Calculated properties

Q: What does PBEsol+D3(BJ) give for Hg2SiSeS3 (P1, triclinic) (remark: doubtful: it includes the strain energy of another functional's geometry)?
A: The ΔE_mix vs. I-4 Hg2SiS4 and I-4 Hg2SiSe4 is 1.924 meV per atom.